DFT results

melt-quenched amorphous InGaZnO4 (quench rate 3 K/ps), O atom (bonded to 1 In, 1 Ga and 2 Zn; 2.57 Å from the defect) at interstitial H (charge -1; as H on metal; nearest metals Zn at 1.8 Å, Zn at 2.0 Å, Ga at 2.0 Å, Ga at 2.8 Å and Zn at 3.1 Å) by LAK on r2SCAN geometries (remark: such values missed their lab check; a learned potential made the glass; usually not the lowest form at this charge) → ¹⁷O quadrupole coupling constant (C_Q) -1.54 MHz